Calculated properties

| compound | space group | case | method | result | expt. |
|---|---|---|---|---|---|
| hexagonal SnGaSr | P6₃/mmc, No. 194 | - | r2SCAN+rVV10 | density 5.47 g/cm³; energy above competing phases -20 meV/atom; cohesive energy 3.47 eV/atom; states at Fermi level 0.16 per eV per atom | - |
| monoclinic Au₄HfMg | C2/m, No. 12 | - | DFT-r2SCAN | density 15.25 g/cm³; energy above competing phases -40 meV/atom; cohesive energy 4.21 eV/atom; states at Fermi level 0.30 per eV per atom | - |
| monoclinic indium antimonate | P2/c, No. 13 | - | DFT-r2SCAN | density 6.89 g/cm³; energy above competing phases 10 meV/atom; cohesive energy 4.43 eV/atom | InSbO4 (tetragonal, P42/mnm): density 6.89 g/cm³ (calculated from lattice parameters) |
| Pb3Te2Br2 | R-3m | - | r2SCAN+rVV10 | density 7.10 g/cm³; energy above competing phases 31 meV/atom; cohesive energy 3.17 eV/atom | - |
| orthorhombic Bi₂Tl₂La | Cmcm, No. 63 | - | r2SCAN+rVV10 | density 10.06 g/cm³; energy above competing phases 15 meV/atom; cohesive energy 3.31 eV/atom; states at Fermi level 0.35 per eV per atom | - |
| orthorhombic In₃AsS₂ | Immm, No. 71 | - | r2SCANh | density 5.99 g/cm³ | - |
| tetragonal ordered In₀.₅Al₀.₅Bi | I4̄2d, No. 122 | - | DFT-r2SCAN | density 6.60 g/cm³; energy above competing phases 2 meV/atom; cohesive energy 2.68 eV/atom; states at Fermi level 0.00 per eV per atom | - |
| orthorhombic Zn₃Cs₂Te₄ | Ibam, No. 72 | - | DFT-r2SCAN | density 5.10 g/cm³; energy above competing phases -15 meV/atom; cohesive energy 2.52 eV/atom | - |
| tetragonal Zn₂AgBO₄ | I4̄2m, No. 121 | - | DFT-r2SCAN | density 6.27 g/cm³; energy above competing phases 45 meV/atom; cohesive energy 4.56 eV/atom | - |
| monoclinic OsTi₇S₂₄ | Cm, No. 8 | - | r2SCAN+rVV10 | density 3.59 g/cm³; energy above competing phases 57 meV/atom; cohesive energy 4.64 eV/atom | - |
| cubic Al₁₆Ru₇Sc₆ | Fm3̄m, No. 225 | - | r2SCAN+rVV10 | density 5.04 g/cm³; energy above competing phases 15 meV/atom; cohesive energy 5.25 eV/atom; states at Fermi level 0.58 per eV per atom | - |
| Ti₃AlN₂ MAX phase | - | - | DFT-r2SCAN | density 4.64 g/cm³; cohesive energy 6.04 eV/atom; states at Fermi level 0.50 per eV per atom | - |
| cubic Ta₈KCs₁₅I₄₈ | F4̄3m, No. 216 | - | r2SCAN+rVV10 | density 5.28 g/cm³; energy above competing phases 3 meV/atom; cohesive energy 3.19 eV/atom | - |
| orthorhombic Zr₂HfO | Pnna, No. 52 | - | DFT-r2SCAN | density 8.79 g/cm³; energy above competing phases 21 meV/atom; cohesive energy 6.63 eV/atom; states at Fermi level 0.42 per eV per atom | - |
| rhombohedral AlCo₂Fe₂ | R3̄m, No. 166 | - | DFT-r2SCAN | density 7.34 g/cm³; energy above competing phases 40 meV/atom; cohesive energy 4.76 eV/atom; states at Fermi level 0.41 per eV per atom | - |
| Ca4Al6O13 | I-43m | - | DFT-r2SCAN | density 2.59 g/cm³; energy above competing phases 38 meV/atom; cohesive energy 6.19 eV/atom | density 2.5 g/cm³ (sodalite type, single crystal, directly measured density) |
| trigonal cadmium(II) hydroxide | P3̄m1, No. 164 | - | r2SCAN+rVV10 | density 5.01 g/cm³; energy above competing phases -21 meV/atom; cohesive energy 3.53 eV/atom | density 4.79 g/cm³ (hexagonal) |
| rhombohedral gallium sesquisulfide | R3̄c, No. 167 | - | r2SCAN+rVV10 | density 4.35 g/cm³; energy above competing phases 154 meV/atom; cohesive energy 3.72 eV/atom | Ga2S3 (Cc): cohesive energy 3.92 eV per atom (heats of formation); Ga2S3 (monoclinic, Cc): density 3.7 g/cm³ (298 K) |
| Sc5TiN6 | P-1 | no spin | DFT-r2SCAN | density 4.50 g/cm³; cohesive energy 6.60 eV/atom; states at Fermi level 0.156 per eV per atom | - |
| monoclinic TcW₈Al₇O₃₂ | Cm, No. 8 | - | r2SCANh | density 7.88 g/cm³; energy above competing phases 14 meV/atom | - |
| tetragonal Pt₂MnSc | P4/mmm, No. 123 | - | DFT-r2SCAN | density 12.76 g/cm³; energy above competing phases -8 meV/atom; cohesive energy 5.69 eV/atom; states at Fermi level 0.30 per eV per atom | - |
| cubic Au₇Mg | Fm3̄m, No. 225 | - | r2SCAN+rVV10 | density 16.96 g/cm³; energy above competing phases 30 meV/atom; cohesive energy 3.74 eV/atom; states at Fermi level 0.31 per eV per atom | - |
| hexagonal PtCs | P6₃/mmc, No. 194 | - | DFT-r2SCAN | density 7.40 g/cm³; energy above competing phases 130 meV/atom; cohesive energy 3.27 eV/atom; states at Fermi level 0.48 per eV per atom | - |
| cubic NbZrSrBaO₆ | F4̄3m, No. 216 | - | DFT-r2SCAN | density 5.99 g/cm³; energy above competing phases 42 meV/atom; cohesive energy 6.61 eV/atom; states at Fermi level 0.22 per eV per atom | - |